According to r²SCAN+rVV10, Mg5Sc10Se3Te21Zr2 (#156) (no spin) has a volume of 30.9 Å³ per atom.
According to DFT-r2SCAN, the iridium zinc gallium silicide Ir8Zn4GaSi3 (#123) has a formation energy of -0.47 eV per atom.